Computed values

strained cells' stresses (r2SCAN) run on B2CS in I-42d, #122 finished: longitudinal modulus used as AMSET input = 519 GPa
strained cells' stresses (r2SCAN+rVV10) run on Ba3As2P in P-62m finished: longitudinal modulus used as AMSET input = 64 GPa
strained cells' stresses (r2SCAN) run on AgGaGeS4 in I-4 finished: longitudinal modulus used as AMSET input = 65 GPa
strained cells' stresses (r2SCAN+rVV10) run on AsCa3N in Pnma, #62 finished: longitudinal modulus used as AMSET input = 134 GPa
strained cells' stresses (r2SCAN) run on Au2TeS in Cm finished: longitudinal modulus used as AMSET input = 35 GPa
strained cells' stresses (r2SCAN) run on ZrGeO4 in I41/a finished: longitudinal modulus used as AMSET input = 358 GPa
strained cells' stresses (r2SCAN) run on K2MoO4 in C2/m finished: longitudinal modulus used as AMSET input = 47 GPa
strained cells' stresses (r2SCAN) run on InPSeZn in R3m, #160 finished: longitudinal modulus used as AMSET input = 106 GPa
strained cells' stresses (r2SCAN+rVV10) run on AgInMg2Te4 in I-42m, #121 finished: longitudinal modulus used as AMSET input = 58 GPa
strained cells' stresses (r2SCAN+U) run on tetragonal O3PbTi finished: longitudinal modulus used as AMSET input = 129 GPa
strained cells' stresses (r2SCAN) run on AuNa2P in Cmcm, #63 finished: longitudinal modulus used as AMSET input = 59 GPa
strained cells' stresses (r2SCAN+rVV10) run on Ba2GeP2 in P21/c, #14 finished: longitudinal modulus used as AMSET input = 76 GPa